We ran r2SCAN meta-GGA on tantalum niobium aluminum boride (Ta₂NbAlB₈) (space group P6/mmm, No. 191) and found that its share of sunlight that a flat surface absorbs is 36 %, its plasmonic quality −ε1/ε2 at 532 nm is 0.14, its reflectance at 532 nm is 54 % and its transmittance of daylight through a film 10 nm thick is 24 %.